First-principles data

TiCl3 [C2/c], sheet, 2 layers by r2SCAN+D3(BJ) => maximum local spin moment 0.861 Bohr magnetons
Al8PtCu3Ti4 [I4/mmm, tetragonal] by r2SCAN => energy of mixing ΔE_mix (reference states: TiCuAl2 and TiPtAl2, both in space group P4/mmm) -15.54 meV atom⁻¹
chalcopyrite CdSnAs2 [I-42d], Gd substituting for Cd, 1 in 8 by HISS => computed widest band gap in the vicinity of the Fermi level 0.658 eV, computed occupied-unoccupied gap 0.000 eV; vs experiment: undoped CdSnAs2 (chalcopyrite, I-42d): band gap 0.26 eV
Sn2ZrSc3 [P-4m2, tetragonal], neutral point defect Sc_Zr, 24-atom host supercell by HSE06 => mean density of states in a window of roughly ±0.4 eV centred on E_F 0.513 states/eV per atom
RuIr8 [I4/mmm], (110) surface, 5.7 Å film by r2SCAN (remark: doubtful) => mean density of states in a window of roughly ±0.2 eV centred on E_F 1.196 states/eV per atom
ScYLa2 [Cm, monoclinic], neutral point defect V_Sc, 36-site supercell, all Δμ = 0 relative to the elemental phases by HSE06 (remark: doubtful: it includes the strain energy of another functional's geometry) => defect formation energy 1.1 eV
Sr2Au7Zn [P-4m2], neutral Sr vacancy, 30-atom cell by HSE12s => mean density of states in a window of roughly ±0.4 eV centred on E_F 0.318 states/eV per atom
Ta4Zr3C7 [Cm, monoclinic] by BEEF-vdW => mean density of states in a window of roughly ±0.4 eV centred on E_F 0.277 states/eV per atom
GaFe4Hf5 [P4/mmm, tetragonal] by PET-OMat-S (machine-learned potential) => lowest optical phonon frequency at Γ (imaginary shown as negative) 40.10 cm⁻¹
Au5MgSr [I-4m2, tetragonal], (1 0 0) surface plane, 14.3 Å slab by HSE06 => work function φ 4.3 eV
L12 Pt3Cr, (3 1 1) surface plane, 5.8 Å slab by HISS (remark: doubtful: it includes the strain energy of another functional's geometry) => surface energy per unit area 1.9 J m⁻²
Sn3Zr2S7Se3 [Cm, monoclinic] by MACE-MPA-0+D3(BJ) (machine-learned potential) => lowest optical phonon frequency at Γ (imaginary shown as negative) 37.99 cm⁻¹